r²SCAN shifted to the HSE06 gap run on CaPuO₂Br (#11) finished: refractive index at long wavelengths = 1.93, electronic permittivity = 3.73, refractive index at 589 nm = 2.02, birefringence at long wavelengths = 0.098, birefringence at 589 nm = 0.184, onset of direct absorption at 1 per μm = 2.61 eV
r²SCAN shifted to the HSE06 gap run on NaAgZnF₄ (#74) finished: refractive index at long wavelengths = 1.51, electronic permittivity = 2.28, refractive index at 589 nm = 1.52, birefringence at long wavelengths = 0.014, birefringence at 589 nm = 0.015, Abbe number = 48
r²SCAN+rVV10 shifted to the HSE06 gap run on C₈H₇N₃OS (#14) finished: refractive index at long wavelengths = 1.94, electronic permittivity = 3.78, refractive index at 589 nm = 2.06, birefringence at long wavelengths = 0.265, birefringence at 589 nm = 0.313, Abbe number = 9.0
r²SCAN shifted to the HSE06 gap run on BaBr2·2H2O (C2/c) finished: refractive index at long wavelengths = 1.75, electronic permittivity = 3.05, refractive index at 589 nm = 1.77, birefringence at long wavelengths = 0.032, birefringence at 589 nm = 0.032, Abbe number = 38 [experimental value: refractive index 1.7266 (monoclinic)]
r²SCAN+U shifted to the HSE06 gap run on Fe2Pt2O7 (Fd-3m) finished: refractive index at long wavelengths = 2.66, electronic permittivity = 7.10, refractive index at 589 nm = 2.84, onset of direct absorption at 1 per μm = 3.14 eV, computed onset above band gap = 0.46 eV, onset of direct absorption at 10 per μm = 3.41 eV
r²SCAN shifted to the HSE06 gap run on Rb₂HgAcF₈ (#2) finished: refractive index at long wavelengths = 1.61, electronic permittivity = 2.59, refractive index at 589 nm = 1.68, birefringence at long wavelengths = 0.197, birefringence at 589 nm = 0.268, onset of direct absorption at 1 per μm = 2.44 eV
r²SCAN+rVV10 shifted to the HSE06 gap run on Rb2SnI2Br2 (I4/mmm) finished: refractive index at long wavelengths = 2.20, electronic permittivity = 4.84, refractive index at 589 nm = 2.20, birefringence at long wavelengths = 0.202, birefringence at 589 nm = 0.003, onset of direct absorption at 1 per μm = 1.44 eV
r²SCAN+U+rVV10 shifted to the HSE06 gap run on CsPbVBr₆ (#5) finished: refractive index at long wavelengths = 1.88, electronic permittivity = 3.53, refractive index at 589 nm = 2.04, birefringence at long wavelengths = 0.099, birefringence at 589 nm = 0.270, onset of direct absorption at 1 per μm = 2.21 eV
r²SCAN+U shifted to the HSE06 gap run on CoO₂ (#12) finished: refractive index at long wavelengths = 2.89, electronic permittivity = 8.37, refractive index at 589 nm = 3.47, birefringence at long wavelengths = 0.124, birefringence at 589 nm = 0.333, onset of direct absorption at 1 per μm = 2.33 eV
r²SCAN shifted to the HSE06 gap run on Zr₃Pd₄Sb₄ (#121) finished: refractive index at long wavelengths = 4.04, electronic permittivity = 16.4, refractive index at 589 nm = 5.67, birefringence at long wavelengths = 0.019, birefringence at 589 nm = 0.483, onset of direct absorption at 1 per μm = 1.44 eV
r²SCAN+rVV10 shifted to the HSE06 gap run on Rb₃AlBi₂ (#72) finished: refractive index at long wavelengths = 2.90, electronic permittivity = 8.42, refractive index at 589 nm = 3.11, birefringence at long wavelengths = 0.178, birefringence at 589 nm = 0.321, onset of direct absorption at 1 per μm = 0.93 eV
r²SCAN shifted to the HSE06 gap run on Ra₂Rh₃O₈ (#2) finished: refractive index at long wavelengths = 2.84, electronic permittivity = 8.08, refractive index at 589 nm = 2.49, birefringence at long wavelengths = 0.728, birefringence at 589 nm = 1.499, onset of direct absorption at 1 per μm = 1.62 eV